Crystal  Symmetry  Case  Functional  Result
lithium zinc oxide (Li10Zn4O9)  P42/nmc, no. 137  +1.5% biaxial strain in the (001) plane, other dimensions held  SG4  electron effective mass 0.48 m0
C3Ge3Si5Sn  P3m1, no. 156  -  r2SCAN  volume per atom 16 Å3/atom